{"compound": "S vacancy near the h-BN/monolayer MoS2 interface", "system": "z = 1.5 Å into the ML MoS2 from interface 2, site with 3 Mo nearest neighbours", "method": "HSE06+D3(BJ)", "remark": "one site in one model; includes a wider rearrangement of the stack; not converged with the cell's size; this method missed its lab check", "vertical level above valence band of monolayer MoS2 (charge +1 to 0) [eV]": 0.18, "lattice relaxation energy following the vertical +1 → 0 transition [eV]": 0.11, "ΔQ (+1/0) [amu^½ Å]": 2.7}
{"compound": "near-interface V_S, amorphous HfO2 on 1L MoS2", "system": "z = 1.5 Å into the ML MoS2 from interface 2, site with 3 Mo nearest neighbours", "method": "HSE06+D3(BJ)", "remark": "one site in one model; this method missed its lab check", "vertical level above valence band of monolayer MoS2 (charge +1 to 0) [eV]": 0.40, "lattice relaxation energy following the vertical +1 → 0 transition [eV]": 0.21, "ΔQ (+1/0) [amu^½ Å]": 3.8}